Calculated properties

[r²SCAN] La₂Sc₄Ge₃O₂ (No. 139): atomic volume = 20.2 Å3/atom
[r²SCAN] Sc₅Ni₉Si₇ (No. 174): atomic volume = 13.6 Å3/atom